Formula & System & Theory & Remark & Result \\
\hline
dimerized Si$_{0.5}$Ge$_{0.5}$(100) (2×1) precovered with one H per dimer atom and loaded with an additional 3.3 HCl per nm² & recoil ejection of SiHCl from the surface, whole SiHCl group kicked along the outward surface normal, 2 Si–Ge bonds to the surface, group's Si atom 3.49 Å below the topmost atom, 1.22 nm² cell, 0 K & RPBE on r²SCAN geometries & not checked against measurements & frozen-fragment dissociation energy for loss of neutral SiHCl 2.94 eV \\
α-cristobalite SiO2(101) with 4.9 Si-CH3 per nm² & recoil ejection of Si(CH3) from the surface, whole Si(CH$_3$) group kicked along the outward surface normal, 3 Si–O bonds to the surface, group's Si atom 2.42 Å below the topmost atom, 1.63 nm² cell, 0 K & r²SCAN & not checked against measurements & frozen-fragment dissociation energy for loss of neutral Si(CH$_3$) 16.27 eV \\
Si(111), with one H on each top Si atom, then modified (added HF: 5.2 per nm²) & recoil ejection of H from the surface, kick along the outward normal to the H atom, which has 1 H-Si bond to the surface and lies 1.44 Å below the highest atom, 1.15 nm² cell at 0 K & r²SCAN+rVV10 on r²SCAN geometries & the same calculation in r2SCAN missed its lab check on differences between elements' cohesive energies & neutral H removal energy at frozen geometry 3.72 eV \\
hydroxylated monoclinic HfO2(-111), with 2.3 terminal OH and 2.3 bridging OH per nm², then modified (OH replaced by F: 3.1 per nm²) & recoil ejection of HfF from the surface, kick along the outward normal to the group HfF as a whole with ligands that it shared with its neighbours, which has 6 Hf-O and 1 F-Hf bonds to the surface and whose Hf lies 2.01 Å below the highest atom, 1.31 nm² cell at 0 K & HSE06 on r²SCAN geometries & not checked against measurements & frozen-fragment dissociation energy for loss of neutral HfF 23.95 eV \\
clean Mo(110) + 7.2 N/nm² & recoil ejection of MoN from the surface, whole-group outward normal kick of MoN (shared ligands counted), surface bonds 10 Mo-Mo + 1 Mo-N + 2 N-Mo, Mo depth 1.01 Å below the highest atom, 0.84 nm² cell at 0 K & r²SCAN & this method missed its lab check on differences between elements' cohesive energies & frozen-fragment dissociation energy for loss of neutral MoN 11.72 eV \\
initially bare TiN(100), then modified (added O: 11.2 per nm²) & recoil ejection of Ti from the surface, kick along the outward normal to the Ti atom, which has 1 Ti-N and 4 Ti-O bonds to the surface and lies 0.42 Å below the highest atom, 0.71 nm² cell at 0 K & r²SCAN+rVV10 on r²SCAN geometries & not checked against measurements; the free atom's calculated spin isn't the real one's & neutral Ti removal energy at frozen geometry 18.81 eV \\
clean Cu(111) + 6.1 N/nm² & recoil ejection of N from the surface, momentum imparted along the outward normal to N lying 0.16 Å below the uppermost atom and held to the surface by 4 N-Cu bonds, 0.66 nm² surface cell at 0 K & r²SCAN+rVV10 on r²SCAN geometries & the same calculation in r2SCAN missed its lab check on differences between elements' cohesive energies & neutral N removal energy at frozen geometry 5.47 eV \\
clean Al(100) + 9.4 F/nm² & recoil ejection of AlF from the surface, whole AlF group kicked along the outward surface normal, 4 Al–F bonds to the surface, group's Al atom 2.09 Å below the topmost atom, 1.27 nm² cell, 0 K & PBEsol on r²SCAN geometries & the same calculation in r2SCAN missed its lab check on differences between elements' cohesive energies & frozen-fragment dissociation energy for loss of neutral AlF 6.77 eV \\
hydroxylated α-Al2O3(0001), with 15.3 bridging OH per nm², then modified (OH replaced by Cl: 0.7 per nm²) & recoil ejection of Cl from the surface, PKA: outermost Cl with 1 Cl–Al bond to the surface, direction: outward normal, cell: 1.37 nm², temperature: 0 K & r²SCAN & not checked against measurements & neutral Cl removal energy at frozen geometry 5.30 eV \\
initially bare wurtzite ZnO(10-10), then modified (O replaced by 2 F: 0.7 per nm²) & recoil ejection of Zn from the surface, kick along the outward normal to the Zn atom, which has 2 Zn-O and 2 Zn-F bonds to the surface and lies 1.36 Å below the highest atom, 1.34 nm² cell at 0 K & r²SCAN+rVV10 on r²SCAN geometries & not checked against measurements & neutral Zn removal energy at frozen geometry 7.87 eV \\